N substitutional at the S site of freestanding single-layer 1T-SnS2; dielectric-dependent range-separated hybrid r2SCAN (remark: a further charge may be stable); most stable charge with Fermi level in mid gap: 0.00 e; highest stable charge: 2 e; lowest stable charge: -1 e
low-density a-InGaZnO4 (ρ = 5.24 g/cm³), Zn atom (with a share of the trapped electrons; neighbours O at 1.95, 1.99 and 2.03 Å; nearest metal Ga at 2.47 Å; 1.5 Å from the defect) at an O vacancy holding one H (charge -1; as H on metal; the missing O was bonded to 2 Ga and 1 Zn; nearest metals Zn at 1.5 Å, Ga at 1.7 Å, Ga at 2.1 Å, In at 3.3 Å and In at 3.8 Å); DFT (r2SCAN) (remark: not checked against measurements; a learned potential made the glass; metals trap two of the electrons, and in HSE06 such forms are almost never as stable as charge +1; without the cell's charged background, about 0.2 eV higher per unit of positive charge; with the core hole its sign may differ); initial-state Zn 1s binding-energy shift (relative to its element's mean in the defect-free film): 0.18 eV; initial-state Zn 1s binding-energy shift (relative to the same atom without the defect): 0.36 eV
cleavage of the Si–Ge bond by aqueous HF2⁻ in the Si(GeH3)(OH)2-GeH3 cluster model of SiGe, with 3 extra explicit water molecules and 1 M etchant, via an associative route; PBE0-D3(BJ)/SMD//B3LYP-D4 (remark: this method missed its lab check; the change with temperature is unreliable; ωB97M-V's barriers for Ge and SiGe are far above those from measured etch rates); log10 of the Eyring rate per bond in s⁻¹ (80 °C, 1 mol/L of etchant): 2.9
the aqueous oxidation of the Ge-Ge bond of Ge(GeH3)(OH)2-GeH3 (a cluster model of germanium) by HOCl, 3 further explicit waters, etchant at 1 mol/L, multistep oxidation; LC-ωPBE-D3(BJ)/SMD//B3LYP-D4 (remark: this method missed its lab check); Gibbs energy of the reactant complex relative to the separated reactants (25 °C): 13.5 kJ/mol; Gibbs energy of the first transition state relative to the separated reactants (Ge-O forms and 3 H transfers, 25 °C): 76.1 kJ/mol; Gibbs energy of the intermediate relative to the separated reactants (adduct, 25 °C): 25.9 kJ/mol; Gibbs energy of the second transition state relative to the separated reactants (Ge-O forms, Ge-Ge breaks and O-Cl breaks, 25 °C): 131.1 kJ/mol; Gibbs energy of the product complex relative to the separated reactants (25 °C): -296.2 kJ/mol
wurtzite GaN with 29.2% Sc on the cation sublattice, unstressed, one Ga34Sc14N48 SQS, uniform polarity inversion across the flat-layer hexagonal state; DFT (r2SCAN) (remark: the same calculation in r2SCAN+rVV10 missed its lab check; real films switch at far lower fields); intrinsic coercive field from the path's steepest slope (forward): 24.1 MV/cm; intrinsic coercive field from the path's steepest slope (backward): 23.9 MV/cm
amorphous In-Zn oxide (In:Zn = 1:2), Zn atom (bonded to 4 O; 3.80 Å from the defect) at interstitial H (charge -1; as H on metal; nearest metals Zn at 1.7 Å, Zn at 1.8 Å, In at 2.1 Å, Zn at 3.1 Å and Zn at 3.7 Å); DFT (r2SCAN) (remark: such values missed their lab check; a learned potential made the glass; usually not the lowest form at this charge; the sign means little, as η is near 1); quadrupole coupling C_Q of ⁶⁷Zn: 17.1 MHz; field-gradient asymmetry η: 0.93
amorphous oxide with a metal composition of In:Ga:Zn = 1:3:6, Ga atom (neighbours O at 1.78, 1.80 and 1.85 Å; H at 1.78 Å; nearest metal Zn at 3.04 Å; 1.78 Å from the defect) at an O vacancy holding one H (charge -1; as H on metal; the missing O was bonded to 1 Ga and 3 Zn; nearest metals Ga at 1.8 Å, Zn at 1.9 Å, Zn at 2.2 Å, Zn at 2.6 Å and Zn at 3.3 Å); LAK on r2SCAN geometries (remark: such values missed their lab check; a learned potential made the glass; metals trap two of the electrons, and in HSE06 such forms are almost never as stable as charge +1); quadrupole coupling C_Q of ⁷¹Ga: 27.5 MHz; field-gradient asymmetry η: 0.83
alpha-quartz SiO2, point defect Pt_Si, ground-state configuration in each charge state; HSEsol (remark: the spin is unsure; not checked against measurements); relaxation volume (charge +1, Fermi level at the valence band top): -1.9 Å³; relaxation volume (charge +1, Fermi level at the conduction band bottom): 14.8 Å³
hydroxylated (-111) surface of monoclinic HfO2 with 2.3 terminal OH/nm² and 2.3 bridging OH/nm², band of the antisymmetric deformation of CH3 bonded to C (2 modes per cell) at the reacting site after the step O-H* + ZnEt2 → O-ZnEt* + C2H6, 1.3 nm² surface cell; DFT-PBEsol (remark: such values missed their lab check in r2SCAN+rVV10; the product may have lower forms); harmonic wavenumber (intensity-weighted mean): 1423 cm-1
α-GaN, Ge_Ga-V_Ga complex, ground-state configuration in each charge state; DFT (r2SCAN) (remark: its two charges lie on unlike sites or axes; not checked against measurements); transition level above valence band (0/-1): 1.07 eV; pressure coefficient of the transition level's height above the valence band (0/-1): 0 meV/GPa; pressure coefficient of the transition level's depth below the conduction band (0/-1): 36 meV/GPa
tetragonal (P42/nmc) ZrO2 with Nd on 18.8% of the cation sites and compensating vacancies on 4.69% of the O sites, stress-free, one quasi-random Zr26Nd6O61 cell; r2SCAN+rVV10 (remark: the tetragonal cell is distorted, and is tetragonal only on average; nearer to cubic than to tetragonal); effective coordination number of Nd: 7.4; mean bond length of Nd: 2.406 Å; effective coordination number of Zr: 6.6; mean bond length of Zr: 2.151 Å; effective coordination number of O: 3.4; mean bond length of O: 2.177 Å
SiO2 on Si(110), interstitial H (charge -1; 0.1 Å into the Si from the interface; nearest its centre are H at 0.0 Å, Si at 1.5 Å and O at 2.3 Å) in a stack; PBEsol on HSE06 geometries (remark: atoms' shifts narrowly missed their lab check; one small model of the interface); initial-state Si 2p binding-energy shift caused by the defect (mean over 2 atoms 3.8 Å from the defect's centre): -0.24 eV; initial-state Si 2p binding-energy shift caused by the defect (one atom 3.9 Å from the defect's centre, the lower in value of 2 sorts there): -0.40 eV; initial-state Si 2p binding-energy shift caused by the defect (one atom 3.9 Å from the defect's centre, the higher in value of 2 sorts there): -0.31 eV
gas-phase formation of a rearranged OCH2CF3⁺ ion via e⁻ + GaCl2(OCH2CF3) → GaCl2 + OCH2CF3⁺ + 2e⁻; r2SCAN-D4//ωB97X-D3(BJ) (remark: not checked against measurements); thermochemical threshold energy at 0 K: 11.51 eV
amorphous MoO3 with 4.1 OH per nm² (a model of molybdenum's native oxide), reaction O-[C6H11]* + HfCl4 → O-HfCl3* + [C6H11]Cl at a full inhibitor layer of 3-hexyne (bound by hexyne + H* → C6H11*; 2.7 per nm²), 1.46 nm² cell; optB88-vdW//r2SCAN+rVV10 (remark: not checked against measurements; one patch of a glass that a learned potential made; other bonds change too); reaction energy (from the separated reactants to the adsorbed products): -0.69 eV; reaction energy (from the separated reactants to the separated products): -0.07 eV
B2 LuPd; DFT (r2SCAN) (remark: not checked against measurements); share of the Fermi surface area (open sheets): 85 %; share of the Fermi surface area (closed electron pockets): 15 %
Ta-substituted SnO2 (P42/mnm, 3.12% of the Sn sublattice, dopant concentration 8.6×10²⁰ cm⁻³), periodic charge-neutral doping, pristine r2SCAN lattice constants, SOC not included; TASK on r2SCAN geometries (remark: the same calculation in HSE06 missed its lab check; the Fermi level is uncertain); Fermi level above the valence band edge: 3.724 eV; rise of the absorption edge: 1.237 eV
clean Mo(110) vs. amorphous Ta2O5 with 4.7 OH/nm², initial uptake of MoCl5 with no inhibitor, precursor partial pressure 10 Pa; transition-state theory on r2SCAN+rVV10 (no better than guessing on published processes) (remark: this method missed its lab check on sticking probabilities; first steps on ideal surfaces, not a film's selectivity; one patch of a glass that a learned potential made; the slab has a lower form; this approach missed its lab check on selectivity; uptake on Mo(110) may be too high; uptake on Ta2O5 may be too high); log10 of the uptake rate on Mo(110) over that on Ta2O5 (250 °C): 0.0; log10 of the uptake rate on Mo(110) over that on Ta2O5 (400 °C): 0.0; log10 of the uptake rate on Mo(110) over that on Ta2O5 (550 °C): 0.0
atomic H adsorbed on Ru(0001) precovered with 15.7 Si per nm², 1.59 nm² cell; r2SCAN+rVV10//rev-vdW-DF2 (remark: the same calculation in rev-vdW-DF2 missed its lab check on clean surfaces; the search may have missed a lower arrangement of the layer; the clean surface's cell may differ in width); change in adsorption energy from the clean surface (positive if weaker): 0.22 eV
the aqueous cleavage of the Si-O bond of SiH2(OSiH3)-OSiH3 (a cluster model of hydrogen silsesquioxane) by F⁻, 3 further explicit waters, etchant at 1 mol/L, associative path; DLPNO-CCSD(T)/CBS//B3LYP-D4 plus ωB97M-V/SMD solvation (remark: this method missed its lab check; no saddle was found, so a constrained structure stands in for it); Gibbs energy of the first transition state relative to the separated reactants (Si-F forms, 25 °C): 124.0 kJ/mol; Gibbs energy of the second transition state relative to the separated reactants (Si-O breaks, 25 °C): 71.2 kJ/mol
the aqueous reaction H3PO4 + Si(OH)(SiH3)3 → Si(OH)(SiH3)2(OP(O)(OH)2) + SiH4, undissociated molecules at 1 mol/L in pure water, no explicit solvent; r2SCAN-D4/SMD//B3LYP-D4 (remark: checked against only a few measurements); Gibbs energy of reaction at 25 °C: -85.7 kJ/mol
the gas-phase dissociative ionization e⁻ + Mg(NH2)(OiPr) → Mg(OiPr)⁺ (rearranged) + NH2 + 2 e⁻; B2GP-PLYP-D3(BJ)//ωB97X-D3(BJ) (remark: not checked against measurements); thermochemical threshold energy at 0 K: 10.65 eV
freestanding (0001)-oriented film of wurtzite AlN (P63mc, 2 cation layers thick), 2×2 cell, with 1 × (N³⁻ added on the positive face and N³⁻ taken off on the negative face) per 33 Å² cell, faces named by its polarization as cut; PBEsol on r2SCAN+rVV10 geometries (remark: not checked against measurements; unsure, as the film's gap is nearly or fully closed in r2SCAN+rVV10; the film left that phase as it relaxed, and what it became depends on the search; the phase may yet survive in DFT; rough, as the bare film leaves this phase); energy change from the bare film (per pair of charges put on the faces, negative if favorable): 6.855 eV
hydroxylated m-ZrO2(-111) with 4.5 bridging OH/nm², reaction [C4H8O]H* + Ru(EtCp)2 → [C4H8O]Ru(EtCp)* + EtCpH (Ru(EtCp)2 = bis(ethylcyclopentadienyl)ruthenium) at a full inhibitor layer of butanal (bound by butanal + H* → C4H9O*; 3.0 per nm²), surface cell area 1.33 nm²; optB88-vdW//r2SCAN+rVV10 (remark: not checked against measurements); reaction energy (from the separated reactants to the adsorbed products): 0.75 eV
*MoF6 → *MoF5 + *F on Mo(110) predosed with hydrogen to 10.7 atoms nm⁻², supercell area of 1.12 nm²; r2SCAN+rVV10//rev-vdW-DF2 (remark: the same calculation in rev-vdW-DF2 missed its lab check on clean surfaces' barriers; the barrier may be too low, as DFT didn't follow the whole path; no saddle was found on the path); energy of the proposed path's top relative to the gas-phase reactant: -2.74 eV